First-principles data

PBEsol ΔSCF on r2SCAN+rVV10 geometries predicts that a surface Hf atom (bonded to 6 O, and to O of the adsorbate; 3.3 Å below the adsorbate-free surface's top heavy atom) beside intact adsorbed tBuOH on amorphous HfO2 with 6.7 OH groups/nm² (θ = 0.84 nm⁻²) (remark: its lab check passed, but had no case like this; one small patch, and a learned potential made the glass; its calibration, in a metal, may not carry over; less sure for a transition metal in a compound) has a Hf 4f7/2 binding energy (referenced to the vacuum level of the adsorbate-free surface, calibrated to one measured line) of 20.46 eV. r2SCAN with HSE06 band edges gives Nb_{Pb} in orthorhombic perovskite lead zirconate in Pbam, No. 55 (at the 4h position with 8 O nearest neighbours, average bond length 2.73 Å) (remark: less sure for a partly filled d or f shell; the host's gap is unsure) an ε(3+/+) − E_v of 2.85 eV and an E_c − ε(3+/+) of 1.01 eV. DD-r2SCAN predicts that V_{Zr} in zircon (ZrSiO4) (total magnetic moment 0 μB for q = -2 and 1 μB for q = -3) (remark: a lower electronic state was found; one charge is never the lowest (negative U); one vibration describes it poorly; such values missed their lab check) has a HR factor, q = -2, starting at the q = -3 geometry of 30, a ħΩ (charge -2, -2/-3 configuration coordinate) of 101 meV, a HR factor, q = -3, starting at the q = -2 geometry of 140 and a ħΩ (charge -3, -2/-3 configuration coordinate) of 35 meV. PBEsol at r2SCAN's lattice predicts that interstitial H next to interstitial H in alpha-SnO in P4/nmm (charge +2, C1 symmetry, local vibrational mode: the highest of 6, mainly a stretch of O-H) (remark: the structure may be metastable in r2SCAN) has a harmonic wavenumber ν̃ of 3231 1/cm.